First-principles data

We ran r2SCAN on orthorhombic Y<sub>7</sub>In<sub>3</sub>C<sub>2</sub> [Cmmm] and found that its integrated solar absorptance A<sub>sol</sub> of an optically flat surface is 52 %, its quasi-static Q<sub>LSPR</sub> (−ε<sub>1</sub>/ε<sub>2</sub>) at 633 nm is 0.00, its reflectance at 633 nm is 50 %, its daylight transmittance at a film thickness of 10 nm is 23 %, its polarization contrast in reflectance at 633 nm is 8 points and its mean interband contribution to Im ε between 800 and 2500 nm is 16.3.

When thorutite (ThTi<sub>2</sub>O<sub>6</sub>) is calculated with r2SCAN, the theoretical density is 6.07 g cm⁻³, the energy relative to competing phases is 0 meV/atom and the cohesive energy of the solid is 7.21 eV per atom. When it is measured, the density is 6.08 g/cm³ (synthetic, solid-state reaction at 1610 C, X-ray diffraction).